First-principles data

An O atom (neighbours Ga at 1.86 Å (which has 4 O), In at 2.15 Å (5 O), In at 2.30 Å (5 O), In at 2.30 Å (4 O); 3.57 Å from the defect) at an O vacancy holding one H (charge 0; as H on metal; the missing O was bonded to 1 In, 1 Ga and 1 Zn; nearest metals Zn at 1.7 Å, Ga at 1.9 Å, In at 2.8 Å, Ga at 3.2 Å and Zn at 3.7 Å) in amorphous InGaZnO4 of low density (4.75 g/cm³) was studied in HSE06 on r2SCAN geometries (remark: not checked against measurements; a learned potential made the glass; it may ionize in a larger cell; this form is never the stable one in HSE06), where its isotropic ¹⁷O hyperfine coupling equals -83.3 MHz, its principal ¹⁷O hyperfine value (smallest in size) equals -75.2 MHz, its principal ¹⁷O hyperfine value (middle in size) equals -75.8 MHz and its principal ¹⁷O hyperfine value (largest in size) equals -98.7 MHz.